Calculated properties

sudburyite (PdSb) (space group #194) / r²SCAN / N(E) within ~0.2 eV of E$_F$: 0.408 states/eV per atom / mean Fermi speed: 8.824 10⁵ m/s / intraband plasma frequency ω$_p$ (isotropic average): 6.867 eV / Drude ħω_p (ab-plane component): 6.916 eV / Drude plasma frequency for light polarized along c: 6.768 eV / mean ρ$_0$ × λ over crystal directions: 10.19 10⁻¹⁶ Ω m²
PtRu2 (space group P-3m1) / PBEsol / N(E) within ~0.2 eV of E$_F$: 1.023 states/eV per atom / mean Fermi speed: 5.234 10⁵ m/s / intraband plasma frequency ω$_p$ (isotropic average): 8.072 eV / Drude ħω_p (ab-plane component): 8.885 eV / Drude plasma frequency for light polarized along c: 6.131 eV / mean ρ$_0$ × λ over crystal directions: 4.701 10⁻¹⁶ Ω m²